Simulation summary

SrCaSi (space group F-43m)
functional: rSCAN
mean electron effective mass: 0.51 m_e